{"formula": "orthorhombic GeSe2Sn", "sg": "Pmc2_1", "case": "2D sheet, number of layers: 1", "xc": "PET-MAD-S 1.6 (machine-learned potential)", "remark": "doubtful: it includes the strain energy of another functional's geometry", "E_f [eV atom⁻¹]": -0.23}